DFT results

| crystal | space group | theory | total magnetic moment per atom [μB per atom] |
|---|---|---|---|
| orthorhombic MgCd2Se3 | Imm2, orthorhombic | HSE | 0.0 |
| orthorhombic Sr3Ag11 | Immm, orthorhombic | GGA-PBEsol | 0.0 |
| orthorhombic NaAuSn | Pnma, orthorhombic | r²SCAN | 0.0 |
| rhombohedral InHf4N3 | R3m, rhombohedral | r²SCAN | 0.0 |
| wolframite-type GaTaO4 | - | r²SCAN+U | 0.0 |
| CuIn2AsTe2 | I-4m2 | r²SCANh | 0.0 |
| Mg2CdZn2Se5 | Imm2 | r²SCAN | 0.0 |
| HfSb | Cmcm | r²SCAN | 0.0 |
| rhombohedral Bi8Se3 | R-3m, rhombohedral | r²SCAN+rVV10 | 0.0 |
| cubic Ga4Sb3P | P-43m, cubic | r²SCAN+rVV10 | 0.0 |
| orthorhombic Y3Ge4 | Cmcm, orthorhombic | r²SCAN+rVV10 | 0.0 |
| TaBO4 | I41/amd | r²SCAN+rVV10 | 0.0 |
| trigonal Ca2CuIn3 | P3m1, trigonal | r²SCAN | 0.0 |
| orthorhombic Tc2Fe3Al3 | Immm, orthorhombic | r²SCAN | 0.0 |
| NaGe2N3 | Cmc21 | r²SCAN | 0.0 |
| Pb(OH)Cl | C2/m | rev-vdW-DF2 | 0.0 |